Computed values

AuIn2Ag in I4mm / BEEF-vdW / formation energy -0.05 eV/atom
Sn2O3 in P21/c / LDA (remark: doubtful: it includes the strain energy of another functional's geometry) / formation energy -1.77 eV/atom
Al5P2AsN2 in I-4m2 / LDA / formation energy -0.82 eV/atom
PdRh2Ga3 in P4/mmm / LDA / formation energy -0.68 eV/atom
MgCaSrPAs in Cmc2_1 / PET-OMat-S (machine-learned potential) / formation energy -1.08 eV/atom
Y2CuTe in R3m / r2SCAN / formation energy -0.82 eV/atom
Ta4CO3 in Pm-3m / LDA (remark: doubtful: it includes the strain energy of another functional's geometry) / formation energy -1.17 eV/atom
TiSi2C3 in Imm2 / HSE06 / formation energy -0.18 eV/atom
AgAuInAlS2Se2 in C2 / LAK (remark: doubtful: it includes the strain energy of another functional's geometry) / formation energy -0.67 eV/atom
Al2Ta4CN in P-3m1 / r2SCAN / formation energy -0.68 eV/atom
CaTiTeO6 in P312 / LDA (remark: doubtful: it includes the strain energy of another functional's geometry) / formation energy -2.62 eV/atom
YNb2Al4 in I4/mmm / HSE06 (remark: doubtful: it includes the strain energy of another functional's geometry) / formation energy -0.52 eV/atom
Al7Ir in Cmmm / HSE06 / formation energy -0.27 eV/atom
Cd4Al2AsPN8 in Pm / PBEsol / formation energy -0.33 eV/atom
Hf2TiMnAl3 in P6mm / PBEsol / formation energy -0.28 eV/atom
Cd4YSr in I-4m2 / r2SCAN / formation energy -0.23 eV/atom
Ag2SrP2 in I4/mmm / HSE06 (remark: doubtful: it includes the strain energy of another functional's geometry) / formation energy -0.48 eV/atom
NiZn2Si in P6_3/mmc / r2SCAN+rVV10 / formation energy -0.20 eV/atom
Nb2YGe2 in I4/mmm / mBEEF / formation energy -0.66 eV/atom
PtCaO3 in Cmcm / r2SCAN / formation energy -1.81 eV/atom
Hf2CSb in P6_3/mmc / PBEsol / formation energy -0.82 eV/atom
SnPb2STeSe in Imm2 / HSE06 / formation energy -0.44 eV/atom
B3As2Bi in P3m1 / PET-OMat-S (machine-learned potential) / formation energy 0.40 eV/atom
ordered Hf0.5Ti0.5N in P-3m1 / SevenNet-0 (machine-learned potential) / formation energy -1.71 eV/atom
RuYNaH6 in F-43m / LDA (remark: doubtful: it includes the strain energy of another functional's geometry) / formation energy -0.66 eV/atom
Pt4ZnGe2 in P4/mmm / PET-OMat-S (machine-learned potential) / formation energy -0.34 eV/atom
In2SrSe4 in I422 / WC / formation energy -0.95 eV/atom
TiAg3 in P63/mmc / PET-OMat-S (machine-learned potential) / formation energy 0.12 eV/atom
Cu2MgSiSe4 in I-42m / HSE06 / formation energy -0.69 eV/atom
Sr3Lu4O9 in R3 / SevenNet-0 (machine-learned potential) / formation energy -3.34 eV/atom
TiWSi in Pmmn / SCAN / formation energy -0.47 eV/atom
KSe8 in I-4m2 / HSE06 / formation energy -0.08 eV/atom